First-principles data

When a neutral vacant germanium site (site 1 of 3) in orthorhombic SrGe2 (24-atom supercell, Ge-rich conditions) is calculated with DFT-LDA (remark: doubtful: it includes the strain energy of another functional's geometry), the formation enthalpy is 1.49 eV.
We ran r2SCAN+SOC on the tetragonal Ta-Nb compound TaNb8 (100) surface (space group I4/mmm, tetragonal) (9.8 Å slab) and found that its theoretical VBM–CBM gap is 0.00 eV.
We ran hybrid DFT (HSE06) on a thin film exposing the (0001) face of Eu-Hg compound EuHg3 (thickness ≈ 8 Å, La substituted for the outermost Eu) and found that its maximum site-projected spin moment is 7.034 μB.
When a phosphorus substitutional on nitrogen (next to 2 Hf, 3 Sc and 1 Zr) in rhombohedral scandium hafnium zirconium nitride Sc4Hf3ZrN8 (space group R-3m, rhombohedral) (1 in every 16 substituted) is calculated with optB86b-vdW, the average DOS within approximately ±0.4 eV of the Fermi level is 0.241 states/eV per atom.
We ran DFT (PBEsol) on a neutral Ag vacancy in Pd2AgSn (space group P4/mmm) (32-atom cell) and found that its average outward relaxation of the first-neighbor shell around the defect is -0.048 Å and its max. displacement of host atoms is 0.103 Å.
When the tetragonal cerium osmium silicide CeOs2Si2 (100) surface (space group I4/mmm, tetragonal) (4.2 Å slab) is calculated with BEEF-vdW, the surface energy γ is 2.17 J m-2.
We ran DFT (PBEsol) on the (0001) surface of Nb5Mo4 (space group P-3m1) (8.3 Å film) and found that its surface energy γ is 2.85 J m-2.
We ran DFT (r2SCAN) on a neutral Si interstitial in Ge7Si7C2 (space group Cm) (32-atom cell) and found that its theoretical energy gap between occupied and unoccupied states is 0.000 eV.
When hexagonal C2 Ge1 S1 Zr4 (space group P-6m2, hexagonal) is calculated with DFT (PBEsol), the elastic modulus C33 is 301.1 GPa, the elastic modulus C44 is 131.7 GPa, the Poisson's ratio νH in the Hill approximation is 0.230, the longitudinal wave speed cL in a polycrystal is 6.896 km s⁻¹, the transverse elastic wave velocity in the polycrystal is 4.083 km s⁻¹ and the θD from the mean sound velocity is 538.9 K.
We ran DFT (r2SCAN) on the tetragonal Hf-Mn-Ir compound Hf2MnIr (110) surface (space group P4/mmm, tetragonal) (9.0 Å slab) and found that its DOS spin polarization near EF is -28.56 % and its maximum site-projected spin moment is 3.785 μB.
We ran DFT (r2SCAN) on a neutral vacant selenium site in tetragonal I1 Se2 Tl5 (space group I4/mcm, tetragonal) (supercell size: 32 atoms, reference: pure elements) and found that its formation enthalpy is 2.50 eV.
We ran DFT (r2SCAN) on Hf2ZrC3 (space group C2/m) and found that its average DOS within approximately ±0.4 eV of the Fermi level is 0.130 states/eV per atom.
We ran hybrid DFT (HSE06) on trigonal Ba-Ag compound Ba2Ag (space group P-3m1, trigonal) (remark: doubtful) and found that its average vF is 3.752 10⁵ m/s.
When rhombohedral tantalum aluminum carbide Ta2AlC (space group R3m, rhombohedral) is calculated with DFT (PBEsol), the average DOS within approximately ±0.4 eV of the Fermi level is 0.309 states/eV per atom.
When Ba3CaTe4 (space group P2/c) is calculated with DFT (PBEsol), the Hill shear modulus is 18.77 GPa, the polycrystalline Young's modulus (Hill) is 47.50 GPa and the Poisson's ratio νH in the Hill approximation is 0.265.
We ran rev-vdW-DF2 on a selenium substitutional on sulfur (site 2 of 2) in triclinic Ag2 S3 Sn1 Te1 Zn1 (space group P1, triclinic) (1 in every 15 substituted) (remark: doubtful: it includes the strain energy of another functional's geometry) and found that its energy of substitution is 0.30 eV.